Task: estimate the r2SCAN meta-GGA result for Na_B in zinc-blende BP (defect charge +1, 1 unpaired spin, with off-site relaxation of Na) (remark: rough, as its spin state depends on the k-points; its structure depends on the supercell's size).
Answer: distance from Na to P (the 2 nearest P among the neighbors of Na and of its starting site) 2.34 Å, distance from Na to P (the 3rd nearest P among the neighbors of Na and of its starting site) 2.36 Å and distance from Na to P (the 4th nearest P among the neighbors of Na and of its starting site) 2.71 Å